Simulation summary

crystal; symmetry; functional; vibrational free energy at 50 K [meV atom⁻¹]; vibrational free energy at 100 K [meV atom⁻¹]; vibrational free energy at 200 K [meV atom⁻¹]; vibrational free energy at 298 K [meV atom⁻¹]; vibrational free energy at 600 K [meV atom⁻¹]; vibrational free energy at 1000 K [meV atom⁻¹]
BaAg2Hg2O4; P4/nbm, No. 125; r2SCAN; 40; 34; 11; -21; -160; -402
AlSbSe4; C2/m; r2SCAN+rVV10; 28; 24; 3; -29; -171; -418
alpha-HfW2O8; -; r2SCAN; 70; 67; 54; 33; -65; -250
FrCaBO3; P2_13, No. 198; r2SCAN; 76; 72; 57; 34; -69; -259
Fr2Ag2ZrSe4; C222, No. 21; r2SCAN+rVV10; 18; 9; -23; -67; -245; -540
SrCuSi4O10; P4/ncc; r2SCAN; 91; 90; 81; 67; -9; -160
kieserite (MgSO4·H2O); -; r2SCAN; 144; 143; 137; 126; 65; -61
Sr6InCr(BO3)6; R-3; r2SCAN+U; 89; 87; 79; 64; -15; -171